Within HSE06 ΔSCF on r2SCAN+rVV10 geometries, a C atom (in C8H21HfN2O; bonded to 3 H and C; one of 4 alike) of the adsorbed product of the step O-Hf(NEt2)3* + H2O → O-Hf(NEt2)2(OH)* + HNEt2 (earlier: Hf(NEt2)4 binds at O-H and loses NEt2 as HNEt2) on hydroxylated monoclinic HfO2 (-111) facet with 2.3 terminal OH and 2.3 μ-OH groups per nm² (adsorbate coverage of 0.76 per nm²) (remark: not checked against measurements; the product may have lower forms) is found to have a core-level C 1s binding-energy shift (relative to C bonded to 3 H and C in gaseous Hf(NEt2)4) of -0.26 eV.